Simulation summary

Calculations on RbLi3Ga4H4 (space group Pm) with HSE06 yield a theoretical E_gap of 0.65 eV.

Calculations on RePd5 (space group Cmmm) (-1.2% biaxial strain in the (001) plane) with HSE06 yield a theoretical E_gap of 0.00 eV.

Calculations on Sc8ZrN6 (space group R-3) with r2SCAN yield a theoretical E_gap of 0.00 eV.

Calculations on intermetallic FePd5 (space group #65) with mBEEF yield a theoretical E_gap of 0.00 eV.

With HSE06, we obtain for Sn4Ge2S3Te3 (space group #10) (at 3 GPa) a theoretical E_gap of 0.00 eV.

Calculations on SrLaVO4 (strontium lanthanum vanadium oxide) (space group #42) with HISS (remark: doubtful: the cells may be in different spin or electronic states, so their differences needn't come from the stated change) yield a theoretical E_gap of 2.27 eV.

Calculations on Ni8Al (space group I4/mmm) with PBEsol+SOC yield a theoretical E_gap of 0.00 eV.

Calculations on BaSr2Sc2O6 (barium strontium scandium oxide) (space group #139) with HSE06 yield a theoretical E_gap of 3.38 eV.